First-principles data

hexagonal EuPdBi (P6₃mc) | DFT (r2SCAN) | G: 24 GPa | Young's modulus (Y): 65 GPa
hexagonal ThIrGa (P6̄2m) | DFT (r2SCAN) | G: 49 GPa | Young's modulus (Y): 131 GPa
tetragonal EuYN₂ (P4/nmm) | DFT (r2SCAN) | G: 89 GPa | Young's modulus (Y): 222 GPa
tetragonal VZn₃ (P4/mmm) | DFT (r2SCAN) | G: 70 GPa | Young's modulus (Y): 172 GPa
tetragonal NaBaOs₂O₆ (P4/mmm) | DFT (r2SCAN) | G: 86 GPa | Young's modulus (Y): 225 GPa
tetragonal ScCr₂Al₄ (I4/mmm), no spin | DFT (r2SCAN) | G: 94 GPa | Young's modulus (Y): 230 GPa
rhombohedral PdAu₃Sb₂ (R3̄m) | DFT (r2SCAN) | G: 13 GPa | Young's modulus (Y): 35 GPa
tetragonal LiGaO₂ (I4₁/amd) | DFT (r2SCAN) | G: 101 GPa | Young's modulus (Y): 246 GPa
orthorhombic La₃Zn₈ (Immm) | DFT (PBE) | G: 16 GPa | Young's modulus (Y): 44 GPa
β-V₂O(PO₄) (I4₁/amd) | DFT (PBE) | G: 77 GPa | Young's modulus (Y): 200 GPa
monoclinic Li₂CO₃ (Cm) | r2SCAN+rVV10 | G: 26 GPa | Young's modulus (Y): 67.7 GPa
tetragonal BaTe₂ (I4/mcm) | r2SCAN+rVV10 | G: 18 GPa | Young's modulus (Y): 46 GPa
trigonal MgBe₂P₂ (P3̄m1) | DFT (r2SCAN) | G: 64.4 GPa | Young's modulus (Y): 157 GPa
hexagonal ZrRuSi (P6̄2m) | DFT (r2SCAN) | G: 108 GPa | Young's modulus (Y): 275 GPa
NbAlB (Cmcm) | DFT (r2SCAN) | G: 132 GPa | Young's modulus (Y): 322 GPa
monoclinic Ni₄B₃ (C2/c) | DFT (r2SCAN) | G: 101.3 GPa | Young's modulus (Y): 266 GPa
rock-salt HfN | DFT (r2SCAN) | G: 164 GPa | Young's modulus (Y): 413 GPa [measured: shear modulus = 174 GPa (rock salt), Young's modulus = 420 GPa (ceramic, 298 K, stoichiometric, porosity unknown)]
Pt2ZrGa (P63/mmc) | DFT (PBE) | G: 60.3 GPa | Young's modulus (Y): 162 GPa
monoclinic Cs₂Sc₂Sn₃O₁₀ (C2/m) | DFT (r2SCAN) | G: 44 GPa | Young's modulus (Y): 116 GPa
hexagonal ScAgSi (P6̄2m) | DFT (r2SCAN) | G: 68 GPa | Young's modulus (Y): 168 GPa
monoclinic Ir₂GeSi (P2₁/m) | DFT (r2SCAN) | G: 72 GPa | Young's modulus (Y): 193 GPa
CeZnF6 (R-3) | r2SCAN+U | G: 16.4 GPa | Young's modulus (Y): 33 GPa
monoclinic FeCrO₂(OH)₂ (Pm) | r2SCAN+rVV10 | G: 100 GPa | Young's modulus (Y): 249 GPa
monoclinic CaV₂O₆ (C2/m) | r2SCAN+rVV10 | G: 28 GPa | Young's modulus (Y): 66 GPa